First-principles data

Calculations on EuZn11 (space group I4_1/amd) with DFT-PBEsol yield a compression modulus of 88 GPa. With PET-OMat-S (machine-learned potential), we obtain for Hf3Ti4N7 (space group I4mm) a compression modulus of 255 GPa. Calculations on ZrSnS3Se (space group Cm) with rVV10 yield a compression modulus of 34 GPa. Calculations on MnFePt2Ni8 (space group C2/m) with PET-OMat-S (machine-learned potential) yield a compression modulus of 139 GPa. Calculations on Al3InN4 (space group Pm-3m) with DFT-HSE06 yield a compression modulus of 252 GPa. Calculations on La3CSb (space group Pm-3m) with MACE-MPA-0 (machine-learned potential) yield a compression modulus of 57 GPa. Calculations on Ag5Cu3 (space group Pmm2) with MACE-MPA-0 (machine-learned potential) yield a compression modulus of 93 GPa. With DFT-PBEsol, we obtain for Sc2HfIn3 (space group P4/mmm) a compression modulus of 84 GPa. Calculations on Mg5BeNiO8 (space group Immm) with DFT-HSE06 yield a compression modulus of 161 GPa. With DFT-PBEsol, we obtain for GaSi3Sn4Bi4 (space group Cm) a compression modulus of 47 GPa. With DFT-PBEsol, we obtain for La6PSb5 (space group C2/m) a compression modulus of 60 GPa. Calculations on Zr4Co3NiBi4 (space group P-43m) with MACE-MPA-0 (machine-learned potential) yield a compression modulus of 142 GPa.